Computed values

Compound & Symmetry & System & Functional & Remark & Result \\
\hline
Hf(NMe2)4 adsorbed on fluorinated rutile SnO2(110), with 4.7 terminal F and 4.7 bridging F per nm² & - & coverage 0.78 per nm², intact & r2SCAN+rVV10 & not checked against measurements; a lower structure may have been missed; depends on the slab's thickness; at best metastable, as a reacted form is lower in r2SCAN+rVV10 & adsorption energy (negative if bound) -2.82 eV \\
(110) face of bare tantalum & - & ordered monolayer of the carboxylic acid C13H26O2 (R-COOH → RCOO* + ½ H2, R = dodecyl) & rev-vdW-DF2 & not checked against measurements; a small difference, which magnifies errors; at one density or more, a carboxylate has bent over, and binds through its carbon too & reaction energy per added molecule (on going from 3.72 to 4.35 per nm², negative if favourable) -3.1 eV; reaction energy per added molecule (on going from 4.35 to 5.21 per nm², negative if favourable) -3.2 eV \\
IrSi & Pnma & vanadium at the iridium position & r2SCAN meta-GGA & - & Bader charge of V 1.13 e; magnetic moment of V 1.16 μB; relaxation volume 0.3 Å³; shortest V-Si distance 2.50 Å; shortest V-Ir distance 2.74 Å \\
single Bi adatom on 1L-MoSe2 & - & no reaction with the surface & rev-vdW-DF2 & the same calculation in r2SCAN+rVV10 missed its lab check & binding energy against the free atom (positive if bound) 0.41 eV \\
zincblende InP & F-43m & Se_P, charge +1, atom: P with 4 In at 2.53 to 2.57 Å, 4.2 Å from the defect & r2SCAN meta-GGA & - & Bader charge of P (ground state) -0.82 e; change in the Bader charge of P (from the perfect crystal) 0.00 e \\
amorphous In-Zn-O with In:Zn = 1:3 & - & O atom (bonded to 2 In and 1 Zn; 3.90 Å from the defect) at interstitial H (charge -1; as a hydroxyl; nearest metals Zn at 2.5 Å, In at 2.5 Å, Zn at 2.6 Å, In at 2.7 Å and Zn at 2.7 Å) & LAK on r2SCAN geometries & such values missed their lab check; a learned potential made the glass; it may ionize in a larger cell; metals trap two of the electrons, and in HSE06 such forms are almost never as stable as charge +1 & quadrupole coupling C_Q of ¹⁷O -2.72 MHz \\
polar Pca2_1 ZrO2(111) slab between the (0001) faces of two ruthenium electrodes shorted together & - & 6 cation planes thick, hcp Ru strained to fit the film, abrupt single-domain model, polarization counted from cubic fluorite, with 1 O added for each outermost cation at its top interface, polarized away from the top interface, planes counted from the interface that the polarization points away from & r2SCAN+rVV10 & not checked against measurements & density of states at the Fermi level in cation plane 1 0.0054 per eV per cation; density of states at the Fermi level in cation plane 2 0.00028 per eV per cation; density of states at the Fermi level in cation plane 3 2.2e-05 per eV per cation; density of states at the Fermi level in cation plane 4 0.00022 per eV per cation; density of states at the Fermi level in cation plane 5 0.0041 per eV per cation; density of states at the Fermi level in cation plane 6 0.089 per eV per cation \\
(111) face of bare silver & - & ordered monolayer of the phosphonic acid C12H27O3P (R-PO(OH)2 → RPO3* + H2, R = dodecyl) & optB88-vdW on rev-vdW-DF2 geometries & not checked against measurements; a small difference, which magnifies errors & reaction energy per added molecule (on going from 3.47 to 3.97 per nm², negative if favourable) 0.3 eV; reaction energy per added molecule (on going from 3.97 to 4.63 per nm², negative if favourable) -0.6 eV \\